First-principles data

[DFT (r2SCAN)] InGaZnO4 quenched into the amorphous state at 270 K ps⁻¹, O atom (bonded to 2 Ga and 1 Zn; 2.90 Å from the defect) at an O vacancy (charge 0; the missing O was bonded to 2 In and 1 Ga; nearest metals In at 1.0 Å, In at 2.2 Å, Ga at 2.9 Å, Ga at 3.4 Å and Zn at 3.7 Å) (remark: not checked against measurements; a learned potential made the glass; the structure isn't a minimum in HSE06; with the core hole its sign may differ): ΔE_B(O 1s, initial state) with respect to the pristine-film O average = -0.17 eV, initial-state contribution to the O 1s binding energy shift, referenced to the same atom with no defect present = -0.29 eV
[DFT (r2SCAN)] amorphous In-Zn mixed oxide with a molar In-to-Zn ratio of 1:3, O atom (bonded to 2 In and 2 Zn; 2.89 Å from the defect) at an O vacancy (charge 0; the missing O was bonded to 1 In and 3 Zn; nearest metals Zn at 1.7 Å, Zn at 1.8 Å, In at 2.0 Å, Zn at 2.4 Å and In at 3.3 Å) (remark: not checked against measurements; a learned potential made the glass; with the core hole its sign may differ): ΔE_B(O 1s, initial state) with respect to the pristine-film O average = 0.44 eV, initial-state contribution to the O 1s binding energy shift, referenced to the same atom with no defect present = 0.07 eV